First-principles data

Q: What does r2SCAN+rVV10 give for RaMg2Bi2 (P-3m1)?
A: The net moment is 0.00 μB/atom.

Q: What does r²SCAN give for LaBS₃ (Pna2₁, No. 33)?
A: The net moment is 0.00 μB/atom.

Task: estimate the GGA-PBEsol result for intermetallic ZrRe₅₃ (P6̄m2, No. 187).
Answer: net moment 0.00 μB/atom

Q: What does r²SCAN give for Na2S (Pnma)?
A: The net moment is 0.00 μB/atom.